[rev-vdW-DF2//r²SCAN+rVV10] pristine GaN(10-10) surface, reaction WF6 → WF5* + F* (dissociative adsorption), 0.99 nm² cell (remark: not checked against measurements): E_ads before reaction (negative = bound) = -2.00 eV, energy of the product relative to the separated reactants = -1.99 eV
[rev-vdW-DF2//r²SCAN+rVV10] mono-Br-terminated Ge(100)-(2×1) (one Br bonded to each dimer atom), etch step (*Ge)2GeBr2 + Br(g) → (*Ge)GeBr3 + *Ge• (Br• breaking the Ge-Ge back bond; once the site has reacted with 1 Br2), 1.28 nm² cell (remark: not checked against measurements; includes the strain of a crowded layer; one ligand starts as a bridge to another atom; without the halogen atom's spin-orbit coupling): E_ads before reaction (negative = bound) = -0.61 eV
[r²SCAN+rVV10] H-terminated Si0.5Ge0.5(100)-(2×1) with one H per dimer atom, etch step (*Ge)2(*SiH)Ge• + SF4(g) → (*Ge)2(*SiH)GeF + SF3(g) (the dangling bond taking F from SF4), 1.22 nm² cell (remark: not checked against measurements; one random arrangement of the alloy): adsorption energy E_ads before reaction (negative = exothermic) = -0.52 eV, E(adsorbed products) − E(separated reactants) = -1.17 eV
[r²SCAN+rVV10] clean Cu2O(111), etch step *Cu + *OH + HBr(g) → *Cu-Br + H2O(g) (HBr turning OH into H2O; once the site has reacted with 1 HBr), 1.24 nm² cell (remark: not checked against measurements; the surface is metastable, as it has a lower form): adsorption energy E_ads before reaction (negative = exothermic) = -0.86 eV, ΔE (separated reactants → separated products) = -1.36 eV, E(adsorbed products) − E(separated reactants) = -2.15 eV, E_des of the gaseous product = 0.79 eV
[rev-vdW-DF2//r²SCAN+rVV10] pristine RuO2(110) surface, reaction Ti(NMe2)4 → Ti(NMe2)3* + NMe2* (dissociative adsorption), 1.18 nm² cell (remark: not checked against measurements; its electronic state is in doubt; r2SCAN+rVV10's magnetism here may be an artefact): E_ads before reaction (negative = bound) = -2.27 eV, reaction energy for the lowest-energy site found, from separated reactants to product = -5.17 eV
[ωB97M-V//r²SCAN+rVV10] chlorinated α-Al2O3(0001) (5.1 nm⁻² terminal Cl, 5.1 nm⁻² μ-OH), reaction O-H* + AlMe2(OiPr) → O-AlMe(OiPr)* + CH4 (first ligand exchange), 1.37 nm² cell (remark: not checked against measurements): E_ads before reaction (negative = bound) = -1.47 eV, ΔE_rxn from the separated reactants to the separated products = -2.48 eV, energy of the separated products relative to the separated reactants, at the best site found = -2.87 eV, reaction energy to the adsorbed product state, referenced to the separated reactants, before desorption = -2.58 eV, energy required to desorb the gaseous product = 0.10 eV
[RPBE//r²SCAN+rVV10] amorphous SiO2 with 4.1 OH per nm², reaction O-H* + SiMe4 → O-SiMe3* + CH4 (first ligand exchange), 1.45 nm² cell (remark: not checked against measurements; one patch of a glass that a learned potential made; the reference surface relaxed to a lower form): adsorption energy E_ads of the reactant (negative = exothermic) = 0.37 eV, ΔE_rxn (separated reactants → separated products) = -1.11 eV, E(separated products) − E(separated reactants) at the best site found = -0.95 eV, ΔE_rxn from separated reactants to products still adsorbed on the surface = -0.93 eV, ΔE_des (gaseous product) = -0.18 eV
[RPBE//r²SCAN+rVV10] H-covered Ge(001)-2×1, reaction SiH3CH3(g) + H* → SiH2CH3* + H2(g) (exchange with a surface group; the two bonds swap partners) at a surface Sn atom next to Ge, 2.56 nm² cell (remark: not checked against measurements): E_ads before reaction (negative = bound) = 0.18 eV, ΔE_rxn from the separated reactants to the separated products = -0.12 eV, reaction energy to the adsorbed product state, referenced to the separated reactants, before desorption = -0.14 eV, energy required to desorb the gaseous product = 0.02 eV
[RPBE//r²SCAN+rVV10] OH-covered bixbyite In2O3(111), bridging OH site density 3.4 per nm², reaction OH* + N2H4 → NHNH2* + H2O (surface group's replacement), 1.78 nm² cell (remark: not checked against measurements): E_ads before reaction (negative = bound) = -0.52 eV, ΔE_rxn from the separated reactants to the separated products = 0.04 eV, reaction energy to the adsorbed product state, referenced to the separated reactants, before desorption = -0.16 eV, energy required to desorb the gaseous product = 0.21 eV
[rev-vdW-DF2//r²SCAN+rVV10] bare monoclinic ZrO2(-111), etch step SF4(g) → F (on 1 Zr) + SF3 (on 1 O and 2 Zr) (SF4 breaking its S-F bond), 1.33 nm² cell (remark: not checked against measurements): adsorption energy E_ads before reaction (negative = exothermic) = -0.83 eV, E(product) − E(separated reactants) = -2.71 eV
[ωB97M-V//r²SCAN+rVV10] clean AlSb(110), reaction Si2H6(g) → SiH3* + SiH3* (dissociative adsorption; SiH3 goes to the Sb atom and SiH3 to the Al atom) at two bonded surface atoms (bare Al and bare Sb), 1.61 nm² cell (remark: not checked against measurements): E_ads before reaction (negative = bound) = -0.76 eV, energy of the product relative to the separated reactants = -0.96 eV
[HSE06-D3(BJ)//r²SCAN+rVV10] hydroxylated (001) surface of anatase TiO2, bearing 4.7 terminal OH groups per square nanometre, reaction OH* + phenol → OPh* + H2O (surface group's replacement), 1.28 nm² cell (remark: not checked against measurements): E_ads before reaction (negative = bound) = -1.04 eV, ΔE_rxn from the separated reactants to the separated products = -0.29 eV, reaction energy to the adsorbed product state, referenced to the separated reactants, before desorption = -0.50 eV, energy required to desorb the gaseous product = 0.21 eV
[rev-vdW-DF2//r²SCAN+rVV10] otherwise bare InN(10-10), reaction NH3(g) + C2H5* → NH2* + C2H6(g) (exchange with a surface group; the molecule's H atom bonds to the surface group's C atom, and the rest of the molecule stays on the surface) at a surface In atom, a neighbouring N bears H, 1.61 nm² cell (remark: not checked against measurements): E_ads before reaction (negative = bound) = -1.35 eV, ΔE_rxn from the separated reactants to the separated products = -0.60 eV, reaction energy to the adsorbed product state, referenced to the separated reactants, before desorption = -0.24 eV
[HSE06-D3(BJ)//r²SCAN+rVV10] (2×1)-reconstructed Si(100) surface with each dimer atom capped by a single F, etch step (*Si)2(*SiF)CF + HF(g) → (*Si)2CHF + *SiF2 (HF breaking the C-Si dimer bond; C in place of the reacting Si atom), 1.18 nm² cell (remark: not checked against measurements): adsorption energy E_ads before reaction (negative = exothermic) = -0.31 eV
[RPBE//r²SCAN+rVV10] zinc-blende ZnS(110), with one H2S for each top Zn, a third of them split into SH and H, reaction S-H* + SiMe3(NMe2) → S-SiMe3* + HNMe2 (first ligand exchange), 1.22 nm² cell (remark: not checked against measurements; a more strongly bound state lies off this path; the reference surface relaxed to a lower form): E_ads before reaction (negative = bound) = 0.33 eV
[RPBE//r²SCAN+rVV10] a-HfF4, ligand transfer F* + HBr → Br* + HF, which hands Br to a top Hf atom (originally bonded to 6 F), 1.39 nm² cell (remark: not checked against measurements; one site of one small amorphous model): E_ads before reaction (negative = bound) = 0.16 eV, ΔE_rxn (separated reactants → separated products) = 0.38 eV, reaction energy to the adsorbed products, referenced to the separated reactants, excluding desorption = 0.53 eV, E_des(product) = -0.15 eV
[ωB97M-V//r²SCAN+rVV10] bare GaP(110), etch step CF3I(g) → CF2 (on 1 Ga) + F (on 1 Ga) + I (on 1 P) (CF3I breaking its C-I bond), 1.25 nm² cell (remark: not checked against measurements): E_ads before reaction (negative = bound) = -0.57 eV, E(product) − E(separated reactants) = -0.41 eV
[r²SCAN+rVV10] bare a-HfO2, etch step *HfBr3 + HBr(g) → *HfBr3-Br + H (on 1 O), where Br is shared with Hf and Hf (HBr splitting its H-Br bond; once the site has reacted with 3 HBr), 1.19 nm² cell (remark: not checked against measurements; one patch of a glass that a learned potential made): E_ads before reaction (negative = bound) = -0.32 eV
[HSE06-D3(BJ)//r²SCAN+rVV10 with a ωB97M-V cluster correction] otherwise H-passivated 4H-SiC (11-20) surface, reaction CH3Cl(g) → CH3* + Cl* (dissociative adsorption; CH3 goes to the C atom and Cl to the Si atom) at two bonded surface atoms (bare Si and bare C), 1.07 nm² cell (remark: not checked against measurements): adsorption energy E_ads of the reactant (negative = exothermic) = -0.75 eV, energy of reaction from isolated reactants to product = -3.76 eV
[rev-vdW-DF2//r²SCAN+rVV10] MgCl2(10-14), ligand transfer Cl* + Ga(CH3)3 → CH3* + GaCl(CH3)2, which hands CH3 to a top Mg atom (originally bonded to 5 Cl), 1.56 nm² cell (remark: not checked against measurements): E_ads before reaction (negative = bound) = -0.65 eV, ΔE_rxn (separated reactants → separated products) = 1.07 eV
[r²SCAN+rVV10] pristine Pt(111) surface, reaction Ru(dmbd)(CO)3 → C9H9O3Ru* + H* (dissociative adsorption; dmbd = 2,3-dimethylbutadiene), 1.07 nm² cell (remark: not checked against measurements; a bond of the adsorbed molecule has already changed; its electronic state is in doubt): E_ads before reaction (negative = bound) = -2.94 eV
[RPBE//r²SCAN+rVV10] clean (001) surface of InAs in the β2(2×4) structure, reaction Al(CH3)3(g) → Al(CH3)2* + CH3* (dissociative adsorption) at the two atoms of one dimer (bare As and bare As), the dimer is a top one, 2.96 nm² cell (remark: not checked against measurements): E_ads before reaction (negative = bound) = 0.04 eV, energy of the product relative to the separated reactants = 0.66 eV, reaction energy for the lowest-energy site found, from separated reactants to product = 0.23 eV
[rev-vdW-DF2//r²SCAN+rVV10] F/NH-terminated β-Si3N4(0001) (6.0 F/nm², 6.0 NH/nm²), ligand transfer F* + AlCl(CH3)2 → CH3* + AlFCl(CH3), which hands CH3 to a top Si atom (originally bonded to 3 N and 1 F), 1.50 nm² cell (remark: not checked against measurements): E_ads before reaction (negative = bound) = -0.75 eV, ΔE_rxn (separated reactants → separated products) = -0.29 eV, reaction energy to the adsorbed products, referenced to the separated reactants, excluding desorption = -0.67 eV, E_des(product) = 0.38 eV
[r²SCAN+rVV10] clean α-MoO3(010), ligand transfer O* + PF5 → O-PF4* + F*, which hands F to a top Mo atom (originally bonded to 6 O), 1.29 nm² cell (remark: not checked against measurements; the slab may be too thin): E_ads before reaction (negative = bound) = -0.31 eV